Task: estimate the r2SCAN result for La3Ni4Zn2 [#12].
Answer: average Bader volume per La atom 23.1 Å3, average Bader volume per Ni atom 17.5 Å3 and average Bader volume per Zn atom 17.4 Å3

Q: What does r2SCAN give for RhZn4 [#87]?
A: The average Bader volume per Rh atom is 17.7 Å3 and the average Bader volume per Zn atom is 12.6 Å3.

Q: What does r2SCAN give for Ba2LaIrO6 [#225]?
A: The average Bader volume per Ba atom is 24.0 Å3, the average Bader volume per La atom is 17.1 Å3, the average Bader volume per Ir atom is 11.0 Å3 and the average Bader volume per O atom is 13.7 Å3.

Task: estimate the r2SCAN result for Sr2Pt5Cu5 [#47].
Answer: average Bader volume per Sr atom 17.1 Å3, average Bader volume per Pt atom 21.3 Å3 and average Bader volume per Cu atom 12.7 Å3